Pd4AuCu [P4/mmm] | DFT-PBEsol (remark: without LO-TO splitting) | highest phonon wavenumber at q = 0 (without LO–TO splitting): 237 cm⁻¹
InSbS3 [C2/m] | SevenNet-l3i5+D3(BJ) (machine-learned potential) (remark: without LO-TO splitting) | highest phonon wavenumber at q = 0 (without LO–TO splitting): 320 cm⁻¹